First-principles data

formula, symmetry, case, functional, result
ScAlN₂, P3m1, uniaxial [112̄0] strain of -1.5%, DFT-HSE06, computed smallest direct gap 4.367 eV
P2Te5, Fdd2, -, HISS, computed smallest direct gap 1.547 eV
AgInSiSe₄, I4̄, -, DD-r2SCANH, computed smallest direct gap 2.606 eV
K3F2Br, Immm, +4.5% uniaxial strain along [100], DFT-HSE06, "computed smallest direct gap 5.794 eV; energy relative to the unstrained cell 3.175 meV/atom; uniaxial stress, positive in tension 0.848 GPa"